Calculated properties

r²SCAN + harmonic transition-state theory predicts that H_i diffusion in titanium (Ti) (space group No. 194) (quantum tunneling not included, direction of highest diffusivity, approximately isotropic) (remark: this method missed its lab check on activation energies) has a log10 of the diffusivity in m²/s (100 °C) of -14.0, a log10 of the diffusivity in m²/s (400 °C) of -10.4, a log10 of the diffusivity in m²/s (800 °C) of -8.8, an activation energy of diffusion (Arrhenius slope at 400 °C) of 0.58 eV and a log10 of the diffusion prefactor D0 in m²/s (400 °C) of -6.1.
PBEsol + harmonic transition-state theory on rescaled r²SCAN geometries and vibrations predicts that F migration by the interstitial mechanism in CoSi (space group P213) (remark: not checked against measurements; most of the impurity would be trapped at vacancies, so a measured diffusivity would be lower) has a log10 of the diffusivity in m²/s (100 °C) of -13.5, a log10 of the diffusivity in m²/s (400 °C) of -10.4, a log10 of the diffusivity in m²/s (800 °C) of -8.9, an activation energy of diffusion (Arrhenius slope at 400 °C) of 0.53 eV and a log10 of the diffusion prefactor D0 in m²/s (400 °C) of -6.5.
r²SCAN + harmonic transition-state theory predicts that O_i diffusion in copper dialuminide (CuAl2) (space group No. 140) (least favorable direction for diffusion, contained in the (001) plane) (remark: not checked against measurements) has a log10 of the diffusivity in m²/s (100 °C) of -33.6, a log10 of the diffusivity in m²/s (400 °C) of -21.1, a log10 of the diffusivity in m²/s (800 °C) of -15.3, an activation energy of diffusion (Arrhenius slope at 400 °C) of 2.08 eV and a log10 of the diffusion prefactor D0 in m²/s (400 °C) of -5.5.
r²SCAN + harmonic transition-state theory gives F migration by the interstitial mechanism in Cu (space group Fm-3m) (remark: not checked against measurements; most of the impurity would be trapped at vacancies, so a measured diffusivity would be lower) a log10 of the diffusivity in m²/s (100 °C) of -9.6, a log10 of the diffusivity in m²/s (400 °C) of -8.3, a log10 of the diffusivity in m²/s (800 °C) of -7.8, an activation energy of diffusion (Arrhenius slope at 400 °C) of 0.21 eV and a log10 of the diffusion prefactor D0 in m²/s (400 °C) of -6.8.